Calculated properties

Within r²SCAN, an O atom (bonded to 1 In, 1 Ga and 1 Zn; 2.74 Å from the defect) at interstitial H (charge -1; as H on metal; nearest metals Ga at 1.6 Å, In at 2.9 Å, Zn at 2.9 Å, In at 3.1 Å and Zn at 3.1 Å) in low-density amorphous structure of InGaZnO4 at 4.75 grams per cubic centimetre (remark: not checked against measurements; a learned potential made the glass; the structure isn't a minimum in HSE06; usually not the lowest form at this charge; includes a lasting rearrangement of the glass; without the cell's charged background, about 0.2 eV higher per unit of positive charge; with the core hole its sign may differ) is found to have an initial-state O 1s binding energy relative to the average for oxygen in the defect-free film of -0.64 eV and an O 1s binding energy shift without final-state effects, relative to the same atom in the absence of the defect of -0.06 eV.
Within r²SCAN, an O atom (bonded to 4 Zn; 3.76 Å from the defect) at interstitial H (charge +1; as a hydroxyl; nearest metals Zn at 2.5 Å, Zn at 2.5 Å, Zn at 2.6 Å, Zn at 2.7 Å and Ga at 3.2 Å) in amorphous indium gallium zinc oxide with an atomic ratio of In:Ga:Zn = 1:1:4 (remark: not checked against measurements; a learned potential made the glass; without the cell's charged background, about 0.2 eV higher per unit of positive charge; with the core hole its sign may differ) is found to have an initial-state O 1s binding energy relative to the average for oxygen in the defect-free film of -0.32 eV and an O 1s binding energy shift without final-state effects, relative to the same atom in the absence of the defect of 0.01 eV.
Within r²SCAN, an O atom (bonded to 1 In, 1 Ga and 1 Zn; 3.60 Å from the defect) at an O vacancy (charge +2; the missing O was bonded to 2 Ga and 1 Zn; nearest metals Zn at 2.2 Å, Ga at 2.3 Å, Ga at 2.3 Å, Ga at 3.0 Å and Ga at 3.2 Å) in amorphous indium gallium zinc oxide with an atomic ratio of In:Ga:Zn = 1:2:1 (remark: not checked against measurements; a learned potential made the glass; without the cell's charged background, about 0.2 eV higher per unit of positive charge; with the core hole its sign may differ) is found to have an initial-state O 1s binding energy relative to the average for oxygen in the defect-free film of -0.32 eV and an O 1s binding energy shift without final-state effects, relative to the same atom in the absence of the defect of 0.17 eV.
An O atom (bonded to 3 Ga; 3.95 Å from the defect) at interstitial H (charge +1; as a hydroxyl; nearest metals Ga at 2.5 Å, Ga at 2.6 Å, Ga at 2.6 Å, Ga at 3.2 Å and Ga at 3.3 Å) in amorphous Ga2O3 was studied in r²SCAN (remark: not checked against measurements; a learned potential made the glass; without the cell's charged background, about 0.2 eV higher per unit of positive charge; with the core hole its sign may differ), where its initial-state O 1s binding energy relative to the average for oxygen in the defect-free film equals -0.01 eV and its O 1s binding energy shift without final-state effects, relative to the same atom in the absence of the defect equals 0.19 eV.
Within r²SCAN, an O atom (bonded to 1 In and 2 Ga; 3.23 Å from the defect) at an O vacancy holding one H (charge -1; as H on metal; the missing O was bonded to 1 In and 2 Ga; nearest metals Ga at 1.5 Å, Ga at 1.7 Å, In at 2.7 Å, Zn at 3.1 Å and In at 3.5 Å) in amorphous indium gallium zinc oxide with an atomic ratio of In:Ga:Zn = 1:3:2 (remark: not checked against measurements; a learned potential made the glass; metals trap two of the electrons, and in HSE06 such forms are almost never as stable as charge +1; without the cell's charged background, about 0.2 eV higher per unit of positive charge; with the core hole its sign may differ) is found to have an initial-state O 1s binding energy relative to the average for oxygen in the defect-free film of -0.06 eV and an O 1s binding energy shift without final-state effects, relative to the same atom in the absence of the defect of -0.30 eV.
Within r²SCAN, an O atom (bonded to 1 In and 3 Zn; 3.79 Å from the defect) at interstitial H (charge -1; as H on metal; nearest metals Zn at 1.6 Å, Zn at 1.8 Å, Zn at 1.8 Å, Zn at 2.5 Å and Zn at 3.3 Å) in indium zinc oxide (amorphous, 1 In per 3 Zn) (remark: not checked against measurements; a learned potential made the glass; usually not the lowest form at this charge; without the cell's charged background, about 0.2 eV higher per unit of positive charge; with the core hole its sign may differ) is found to have an initial-state O 1s binding energy relative to the average for oxygen in the defect-free film of 0.20 eV and an O 1s binding energy shift without final-state effects, relative to the same atom in the absence of the defect of -0.26 eV.
Within r²SCAN, an O atom (bonded to 3 In and 1 Zn; 3.80 Å from the defect) at interstitial H (charge +1; as a hydroxyl; nearest metals In at 2.3 Å, Zn at 2.5 Å, In at 2.6 Å, In at 2.6 Å and In at 2.9 Å) in indium zinc oxide (amorphous, 1 In per 1 Zn) (remark: not checked against measurements; a learned potential made the glass; without the cell's charged background, about 0.2 eV higher per unit of positive charge; with the core hole its sign may differ) is found to have an initial-state O 1s binding energy relative to the average for oxygen in the defect-free film of -0.03 eV and an O 1s binding energy shift without final-state effects, relative to the same atom in the absence of the defect of 0.01 eV.
An O atom (bonded to 1 In, 1 Ga and 1 Zn; 2.43 Å from the defect) at interstitial H (charge -1; as a hydroxyl; nearest metals Zn at 2.3 Å, Zn at 2.5 Å, In at 2.5 Å, In at 2.8 Å and Ga at 3.0 Å) in amorphous indium gallium zinc oxide with an atomic ratio of In:Ga:Zn = 3:1:1 was studied in r²SCAN (remark: not checked against measurements; a learned potential made the glass; metals trap two of the electrons, and in HSE06 such forms are almost never as stable as charge +1; includes a lasting rearrangement of the glass; without the cell's charged background, about 0.2 eV higher per unit of positive charge; with the core hole its sign may differ), where its initial-state O 1s binding energy relative to the average for oxygen in the defect-free film equals -0.35 eV and its O 1s binding energy shift without final-state effects, relative to the same atom in the absence of the defect equals -0.04 eV.